zinc-blende GaAs (F-43m, No. 216), Li(Ga), charge -2, defect conc. 1E20 cm-3, w/o free-carrier scattering; HSE06 (partly with r2SCAN force constants) + T-matrix and Boltzmann transport (remark: the same calculation in r2SCAN missed its lab check on dopants that give free carriers; the defect's scattering is probably a little low; the change in the bonds probably reaches beyond the atoms calculated; from a small supercell, whose images affect the defect strongly); reduction of the lattice thermal conductivity at 300 K 45 %; added thermal resistivity at 300 K 18 m K/kW
amorphous Al2O3 surface with an F coverage of 7.2 nm⁻², reaction Al* + 3 F* + NH3(g) → Al vacancy + AlF3(NH3)(g) at a top Al atom (originally bonded to 2 O and 2 F), surface unit cell of 1.11 nm²; r2SCAN+rVV10 (remark: not checked against measurements; one patch of a glass that a learned potential made; the surface is metastable, as it has a lower form); overall reaction energy per atom removed 1.45 eV
HfSiO4 (I41/amd), Ge on Hf's site, with the pure elements as reservoirs; rev-vdW-DF2 with HSE06 band edges (remark: not checked against measurements); formation energy with Fermi level in mid gap 8.36 eV; most stable charge with Fermi level in mid gap 0.00 e
gaseous acetonitrile (MeCN), C atom (bonded to 3 H and C), in the isolated-molecule limit; PBEsol ΔSCF on r2SCAN+rVV10 geometries; core-level C 1s binding energy (from the vacuum level, calibrated to one measured line) 292.76 eV; core-level C 1s binding-energy shift (relative to C bonded to 4 H in gaseous CH4) 1.92 eV
the aqueous reaction SiH(NH2)2(NHSiH3) + H3PO4 → SiH3(NH2) + P(O)(OH)2(OSiH(NH2)2), undissociated molecules at 1 mol/L in pure water, no explicit solvent; r2SCAN-D4/SMD//B3LYP-D4 (remark: checked against only a few measurements); Gibbs energy of reaction at 25 °C -63.6 kJ/mol
α-Ge, P(Ge)-As(Ge) pair, most favourable atomic arrangement for each defect charge; HSE06; relaxation volume (charge 0) 0.3 Å³; slope of the formation energy with tensile biaxial strain in the (001) plane (charge 0) -2 meV/%; slope of the formation energy with tensile strain under uniaxial stress along [110] (charge 0, minimum over orientations) -35 meV/%; slope of the formation energy with tensile strain under uniaxial stress along [110] (charge 0, maximum over orientations) 33 meV/%
the gas-phase dissociative electron attachment e⁻ + iPrCpH → iPrCp + H⁻, parent molecule: 1-isopropylcyclopentadiene; r2SCAN-D4//ωB97X-D3(BJ) (remark: not checked against measurements); thermochemical threshold energy at 0 K 2.53 eV
bcc Mo, Va(Mo); PBEsol (remark: this method missed its lab check); change in formation energy at a hydrostatic volume change of -1.5% -165 meV; change in formation energy at a hydrostatic volume change of +1.5% 147 meV; change in formation energy at -2% biaxial strain in the (110) plane -299 meV; change in formation energy at +2% biaxial strain in the (110) plane 164 meV; change in formation energy at -1% strain under uniaxial stress along [100] -59 meV; change in formation energy at +1% strain under uniaxial stress along [100] 43 meV
a-Si3N4 with 4.3 NH2/nm² and 4.3 NH/nm², reaction Ru(chd)(CO)3 → RuC9H8O3(NH2)* (in which the surface's Si-N bond parts, with what it took from the surface in brackets; Ru(chd)(CO)3 = tricarbonyl(1,3-cyclohexadiene)ruthenium), 1.16 nm² surface unit cell; r2SCAN+rVV10 (remark: this method missed its lab check on barriers; its edge-sharing tetrahedra may be unusually reactive; one patch of a glass that a learned potential made; the slab has a lower form); activation barrier (from the adsorbed state) 1.73 eV; transition-state energy (relative to the separated reactants) 0.93 eV
Si(100)-(2×1) with the dangling bond of every dimer atom saturated by one Cl, C atom (bonded to H and 2 N) of intact adsorbed imidazole, at a coverage of 0.85/nm²; r2SCAN ΔSCF on r2SCAN+rVV10 geometries (remark: a bond of the surface opens; less sure, as electrons probably drifted into a level that the hole pulls down); core-level C 1s binding energy (from the vacuum level of the adsorbate-free surface, calibrated to one measured line) 292.69 eV
amorphous-phase Si4O5N2, reaction Si-O + H2O → Si-OH + H-O of one molecule with one Si-O bond, scission of one 1.65 Å bond chosen for its low-lying transition state, with 2 O and 2 N around the attacked silicon and 2 Si subtending 91° at the leaving oxygen; rev-vdW-DF2 on r2SCAN+rVV10 geometries (remark: barely checked against measurements; a learned potential made the glass; probably about 0.2 eV too low, to judge by coupled cluster on molecules; the highest of 2 saddles); transition-state energy (relative to the free gas and the empty glass) 0.17 eV; activation barrier (from the molecule's lowest state beside the bond) 0.22 eV
the gas-phase dissociation AlI3 → AlI2 + I; CCSD(T)//ωB97X-D3(BJ) (remark: not checked against measurements); bond dissociation energy at 0 K 3.31 eV
hydroxylated monoclinic ZrO2(-111), with 4.5 bridging OH per nm², reaction O-H* + HfCp2Cl2 → O-Hf(C5H5)Cl2* + CpH (HfCp2Cl2 = dichlorobis(cyclopentadienyl)hafnium), 1.33 nm² cell, gas at 10 Pa; transition-state theory on rev-vdW-DF2//r2SCAN+rVV10 (remark: this method missed its lab check on sticking probabilities; a higher saddle may lie on the way; a lower path may exist; includes a rearrangement of the surface; other bonds change too; with estimated vibrations); log10 of the net rate per site in s⁻¹, ignoring competing reactions (150 °C) -1.2; log10 of the net rate per site in s⁻¹, ignoring competing reactions (250 °C) -0.7; log10 of the net rate per site in s⁻¹, ignoring competing reactions (350 °C) -0.9; log10 of the net rate per site in s⁻¹, ignoring competing reactions (450 °C) -1.0
amorphous Ta2O5 with 4.7 OH/nm², acetic acid adsorbed, 1.27 nm² surface unit cell; r2SCAN+rVV10 (remark: one patch of a glass that a learned potential made; the slab has a lower form); change in the cell's dipole moment on adsorption (positive if its positive end points outward) -0.13 e Å; zero-point correction to the adsorption energy 0.02 eV; harmonic entropy of adsorption (250 °C, 1 bar) -189 J/(mol K)
α-cristobalite SiO2(101) with OSiMe3 and OH coverages of 2.4 and 2.4 nm⁻², C atom (bonded to 3 H and Al; one of 2 alike) of intact adsorbed AlMe2Cl, at a coverage of 0.61/nm²; r2SCAN ΔSCF on r2SCAN+rVV10 geometries (remark: not checked against measurements; one of several forms of this termination); core-level C 1s binding-energy shift (relative to C bonded to 3 H and Al in gaseous AlMe2Cl) -1.87 eV; initial-state part of the C 1s shift (relative to C bonded to 3 H and Al in gaseous AlMe2Cl) -1.00 eV; final-state (screening) part of the C 1s shift (relative to C bonded to 3 H and Al in gaseous AlMe2Cl) -0.87 eV
fluorite-type CoSi2, W(Co); PBEsol (remark: not checked against measurements); relaxation volume 10.3 Å³; slope of the formation energy with tensile biaxial strain in the (001) plane (minimum over orientations) -294 meV/%; slope of the formation energy with tensile biaxial strain in the (001) plane (maximum over orientations) 1 meV/%; slope of the formation energy with tensile strain under uniaxial stress along [100] (minimum over orientations) -91 meV/%; slope of the formation energy with tensile strain under uniaxial stress along [100] (maximum over orientations) 92 meV/%